First-principles data

## rhombohedral perovskite GaLaO3
r2SCAN results
remark: doubtful
hole conductivity effective mass (directional harmonic mean): 1.364 m0